* RhMoTaTi (F-43m): MVS mean Fermi velocity 3.945 10⁵ m/s
* Al2CdS4 (R-3m), at the lattice parameters of MgAl2S4: MACE-MPA-0+D3(BJ) (machine-learned potential) lowest optical phonon at the zone centre (negative if imaginary) 48.12 cm⁻¹
* Pt2YLa (Amm2), -0.8% isotropic strain within the (001) plane: MS-B86bl volume 23.3 Å³/atom
* Sc2LaBr3At6 (Cm): DFT-LDA theoretical smallest direct gap 0.976 eV
* ordered Sn0.25Si0.25Ge0.5 (P-4m2), -2.25% isotropic strain within the (001) plane: PBE0 theoretical band gap 1.23 eV
* CuInSb (F-43m): hybrid DFT (HSE06) lowest optical phonon at the zone centre (negative if imaginary) 99.26 cm⁻¹
* CaSc2Ni3 (P4/mmm): vdW-DF volume 17.8 Å³/atom
* SnNi3 (Pm-3m), at the lattice parameters of Ni3Ga: DFT (r2SCAN) density of states within about 0.2 eV of the Fermi level 0.558 states/eV per atom, mean Fermi velocity 1.781 10⁵ m/s, largest spin moment on one atom 0.000 μB
* Mo3Ru3N4 (P4mm): DFT (r2SCAN) net moment 0.18 μB/atom
* Be2C3 (Pnnm): DFT (PBEsol) theoretical smallest direct gap 2.116 eV
* Cu3TlSeS (C2/m): hybrid DFT (HSE06) energy of formation -0.32 eV/atom
* InCu3 (I4/mmm): hybrid DFT (HSE06) volume 14.3 Å³/atom